When a neutral Pt interstitial in La2ScPt3Si4 in P-4m2 (30-atom cell) is calculated with PBEsol, the density of states within about 0.4 eV of the Fermi level is 0.434 states/eV per atom.

When a vanadium dopant on a hafnium site (site 1 of 2) in WTa$_2$HfC$_4$ in R3m, no. 160 (doped with 25% vanadium) is calculated with PBEsol, the density of states within about 0.4 eV of the Fermi level is 0.342 states/eV per atom.

When a neutral Cu-on-Pd antisite in Pd2CuIn in P4/mmm (32-atom cell) is calculated with AM05, the density of states within about 0.4 eV of the Fermi level is 0.271 states/eV per atom.

We ran PBEsol on neutral Ru$_{Cu}$ (site 1 of 3) in Al$_8$Cu$_3$Ru in C222, no. 21 (36-atom simulation cell) and found that its density of states within about 0.4 eV of the Fermi level is 0.405 states/eV per atom.

We ran r2SCAN+SOC on Ta substituting for Ti in HfW2TiSi4 in Pm (1 in 4) and found that its density of states within about 0.4 eV of the Fermi level is 0.354 states/eV per atom.

When ZnCuNiY in R3m, no. 160 is calculated with TM, the density of states within about 0.4 eV of the Fermi level is 0.587 states/eV per atom.

We ran r2SCAN on Pb$_{Al}$ (next to 6 Al, 5 Pt and 2 Rh) in Al$_4$Pt$_3$Rh in R3, no. 146 (substituted fraction x = 1/16) and found that its density of states within about 0.4 eV of the Fermi level is 0.380 states/eV per atom.

When a neutral S vacancy (next to 3 W) in NbW3S4Se4 in P-6m2 (36-atom cell) is calculated with SCAN, the density of states within about 0.4 eV of the Fermi level is 0.269 states/eV per atom.

We ran PBEsol on Al substituting for Co in CoNi3Ge2Si2 in Amm2 (1 in 4) and found that its density of states within about 0.4 eV of the Fermi level is 0.337 states/eV per atom.

We ran HSE06 on AuPt in P4/nmm, no. 129 and found that its density of states within about 0.4 eV of the Fermi level is 0.546 states/eV per atom.

When neutral Sr$_{Bi}$ in Bi$_2$Sc$_2$Sr$_2$S in I4/mmm, no. 139 (35-atom simulation cell) is calculated with r2SCAN, the density of states within about 0.4 eV of the Fermi level is 0.928 states/eV per atom.

When AuSb in P2$_1$/m, no. 11 is calculated with PBEsol, the density of states within about 0.4 eV of the Fermi level is 0.415 states/eV per atom.

When BiIn$_{10}$Au$_4$ in P$\bar{1}$, no. 2 is calculated with LDA, the density of states within about 0.4 eV of the Fermi level is 0.370 states/eV per atom.

We ran PBEsol on CoIrNb in Cmcm, no. 63 and found that its density of states within about 0.4 eV of the Fermi level is 0.706 states/eV per atom.

When I$_{Te}$ (site 3 of 4) in Mo$_3$TiTe$_8$ in Pmm2, no. 25 (substituted fraction x = 1/16) is calculated with HSE12, the density of states within about 0.4 eV of the Fermi level is 0.149 states/eV per atom.

When neutral V$_{Sc}$ (site 1 of 2) in Sc$_2$S in P6$_3$mc, no. 186 (24-atom simulation cell) is calculated with PBEsol, the density of states within about 0.4 eV of the Fermi level is 0.888 states/eV per atom.

When Y$_8$C$_3$N in R$\bar{3}$m, no. 166 is calculated with optB86b-vdW, the density of states within about 0.4 eV of the Fermi level is 0.809 states/eV per atom.

We ran r2SCAN on BiLa$_2$Te in I4$_1$/amd, no. 141 and found that its density of states within about 0.4 eV of the Fermi level is 0.506 states/eV per atom.

When Mg$_{In}$ (site 3 of 3) in In$_5$Ag in P4/mmm, no. 123 (substituted fraction x = 1/20) is calculated with PBEsol, the density of states within about 0.4 eV of the Fermi level is 0.417 states/eV per atom.

When neutral V$_{In}$ in TlSe-type GaInSe$_2$ in I4/mcm, no. 140 (32-atom simulation cell) is calculated with SOGGA (remark: doubtful: a reported test of magnetic order or of stability may not show what is said of it), the density of states within about 0.4 eV of the Fermi level is 0.243 states/eV per atom.

We ran HSE12s on GaInAg$_2$Y$_4$ in R$\bar{3}$m, no. 166 and found that its density of states within about 0.4 eV of the Fermi level is 0.536 states/eV per atom.

When TaCu2Zn3 in P4/mmm is calculated with GAM, the density of states within about 0.4 eV of the Fermi level is 0.357 states/eV per atom.

When Bi$_3$Sb$_3$Te$_8$ in C2/m, no. 12 is calculated with MVS, the density of states within about 0.4 eV of the Fermi level is 0.361 states/eV per atom.

When CuPdSrAsSb in Cmme, no. 67 is calculated with r2SCAN, the density of states within about 0.4 eV of the Fermi level is 0.421 states/eV per atom.